DFT results

Compound  Case  Functional  Remark  min E_seg vs. substitutional solute in bulk Ru (E_seg < 0: segregation favored) [eV]
Ni at the (11-21)[1-100] symmetric tilt grain boundary in hcp Ru  one solute atom per 0.84 nm²  RPBE  the same calculation in r2SCAN missed its lab check  -0.37